Calculated properties

| Formula | Space group | System | Method | Remark | Principal component of A(¹⁷O) with the smallest absolute value [MHz] | Principal component of A(¹⁷O) with the second-largest magnitude [MHz] | Largest-magnitude principal value of the ¹⁷O hyperfine tensor [MHz] | Core correction A1c to the ¹⁷O Fermi-contact hyperfine coupling [MHz] |
|---|---|---|---|---|---|---|---|---|
| cubic magnesia (MgO) | No. 225 | magnesium vacancy defect neighboring a titanium dopant on a magnesium site, charge -2, spin 1, about C2v symmetry, nucleus: O with 4 Mg at 1.98 to 2.06 Å and 1 Ti at 2.09 Å, 2.09 Å from the atom with the most spin, mean of 2 alike | HSE | - | -2.54 | 3.80 | 4.77 | 0.61 |
| monoclinic hafnia | - | sulfur dopant on an oxygen site neighboring a magnesium dopant on a hafnium site, charge -1, spin 1/2, on the O site with 3 Hf at a mean 2.08 Å, about C1 symmetry, nucleus: O with 2 Hf at 2.05 Å, 1 Mg at 2.21 Å and 1 S at 2.31 Å, 2.31 Å from the atom with the most spin | HSE | this charge is never the stable one | -20.2 | -21.2 | -188 | 47.8 |
| sinoite (disilicon dinitride oxide) | - | boron dopant on a silicon site neighboring an aluminum dopant on a silicon site, charge -1, spin 1/2, about C1 symmetry, nucleus: O with 1 B at 1.46 Å and 1 Si at 1.61 Å, 2.42 Å from the atom with the most spin | HSE | - | -18.6 | -18.7 | -38.3 | 4.92 |
| monoclinic ZrO2 | P21/c | Hf on Zr's site next to N on O's site, charge 0, spin 1/2, on the O site with 3 Zr at a mean 2.09 Å, about C1 symmetry, nucleus: O with 3 Zr at 2.17 to 2.27 Å and 1 Hf at 2.24 Å, 2.96 Å from the atom with the most spin | HSE | this charge is never the stable one | -2.67 | -2.70 | -9.79 | 1.70 |